{"compound": "gaseous V(NH2)4⁺", "system": "cation of: tetraamidovanadium", "method": "ωB97M-V//ωB97X-D3(BJ)", "2S+1 (ground state)": 1}
{"compound": "cleavage of hydrogen from surface-bound CH₂CHNCH₂, with CH₂CNCH₂ and H both staying adsorbed, on NiSi₂(111) terminated by silicon", "method": "rev-vdW-DF2", "d(C–H) at the transition state for the bond being cleaved [angstrom]": 1.77, "imaginary frequency of the transition state (magnitude, rigid slab) [1/cm]": 679, "Bader charge on the adsorbate in the transition state (net) [e]": -1.25, "zero-point energy contribution to the forward activation barrier [eV]": -0.18}
{"compound": "dissociative (e,2e) reaction of gas-phase LuCl₃ leading to neutral LuCl₂ and the Cl⁺ ion", "method": "CCSD(T)//ωB97X-D3(BJ)", "remark": "not checked against measurements", "thermochemical threshold E_th(0 K) [eV]": 18.06}
{"compound": "amorphous In-Ga-Zn oxide (In:Ga:Zn = 1:1:2)", "system": "O atom (bonded to 2 Ga and 1 Zn at 1.86 to 2.01 Å), defect-free, quenched sample 3", "method": "r²SCAN with semicore states", "remark": "such values missed their lab check; a learned potential made the glass", "NQCC C_Q for ¹⁷O [MHz]": 4.65}
{"compound": "β-Si3N4(0001) with 6.0 OH and 6.0 NH per nm²", "system": "ordered monolayer of the silanetriol C11H26O3Si (O-H* + R-Si(OH)3 → O-Si(OH)2R* + H2O, R = undecyl), 4 molecules per nm², 2 per cell", "method": "rev-vdW-DF2", "remark": "this kind of calculation missed its lab check; the silanes aren't cross-linked", "monolayer height, measured from the uncoated surface's highest atom to the molecules' highest atom with H omitted [angstrom]": 15.6}
{"compound": "Si(100)-(2×1) with two H atoms per dimer, one at each end", "system": "surface Si atom (bonded to H and 2 Si, and to C of the adsorbate; 0.1 Å above the adsorbate-free surface's top heavy atom) beside reacted EtCOOH (inserted into a surface Si-Si bond), coverage 0.85 per nm²", "method": "r²SCAN on r²SCAN+rVV10 geometries", "remark": "other products may be lower", "Bader atomic charge q(Si) in the electronic ground state [e]": 1.29, "Si Bader charge (core-hole state, incl. hole charge) [e]": -0.07}
{"compound": "amorphous Ta₂O₅ surface with an OH density of 4.7 nm⁻²", "system": "H2 adsorbed on a full inhibitor layer of butanethiol (bound by BuSH + OH* → C4H9S* + H2O; 3.1 per nm²), 1.27 nm² cell, gas at 10 Pa", "method": "transition-state theory on optB88-vdW//r²SCAN+rVV10", "remark": "r2SCAN+rVV10 missed its lab check on layers' densities and losses; one patch of a glass that a learned potential made; the slab has a lower form", "log10 θ_eq of the intact molecule at 250 °C, neglecting reactions": -8.5}
{"compound": "(100) face of Si₀.₅Ge₀.₅, 2×1 reconstructed and covered with one hydrogen per dimer atom, after gaining 1.6 HCl units per square nanometer", "system": "recoil ejection of SiH2 from the surface, kick along the outward normal to the group SiH2 as a whole, which has 1 Si-Si and 1 Si-Ge bonds to the surface and whose Si lies 1.87 Å below the highest atom, 1.22 nm² cell at 0 K, one trajectory after a recoil of 5.673 eV", "method": "r²SCAN molecular dynamics", "sum of the sphere-projected local magnetic moments on the SiH₂ at 8.95 fs [μB]": 0.00, "sum of the sphere-projected local magnetic moments on the SiH₂ at 19.46 fs [μB]": 0.00, "sum of the sphere-projected local magnetic moments on the SiH₂ at 33.43 fs [μB]": 0.12, "sum of the sphere-projected local magnetic moments on the SiH₂ at 52.35 fs [μB]": 0.09, "sum of the sphere-projected local magnetic moments on the SiH₂ at 85.35 fs [μB]": 0.00, "sum of the sphere-projected local magnetic moments on the SiH₂ at 131.55 fs [μB]": 0.00}
{"compound": "SiH₃Br* dissociation into SiH₃* and Br* on Si-terminated C54 TiSi₂(111) with 17.6 Si adatoms per nm²", "system": "1.36 nm² cell", "method": "RPBE//rev-vdW-DF2", "remark": "the surface itself rearranges; the layer rearranges into a lower form than its reference; the layer has a lower arrangement that the search missed; counts from the reactant's rearranged layer; the search may have missed a lower arrangement of the layer", "E_a of the reverse step, with the products adsorbed apart as the reference [eV]": 2.02}
{"compound": "decomposition of *Mo(C₆H₆)₂ to *Mo(C₆H₆) and *C₆H₆ on NH-modified Mo(110) (NH coverage 4.6 nm⁻²)", "system": "1.75 nm² cell", "method": "rev-vdW-DF2", "remark": "this method missed its lab check on clean surfaces' barriers; the saddle is mainly another motion than the bond's breaking", "E_a from the adsorbed reactant [eV]": 1.17}
{"compound": "0.25 ML O(hcp)/Ru(0001)-(2×2)", "system": "surface Ru atom (bonded to H and 9 Ru, and to Si of the adsorbate; 1.1 Å below the adsorbate-free surface's top heavy atom; one of 3 alike) beside reacted trisilylamine (split into H4NSi3 (on O and Ru) and 5 × H (on Ru)), coverage 0.99 per nm²", "method": "r²SCAN on r²SCAN+rVV10 geometries", "remark": "other products may be lower", "Bader atomic charge q(Ru) in the electronic ground state [e]": -0.04, "Ru Bader charge (core-hole state, incl. hole charge) [e]": -0.33, "range of initial-state Ru 3d5/2 core-level shifts among like atoms (max − min) [eV]": 0.15}
{"compound": "rhombohedral YOF", "space_group": "No. 166", "system": "interstitial H (Hᵢ)", "method": "r²SCAN with HSE06 band edges", "remark": "a lower state may be missing; the host's gap may be too narrow", "ε(+1/-1) − E_v [eV]": 3.88, "E_c − ε(+1/-1) [eV]": 2.76}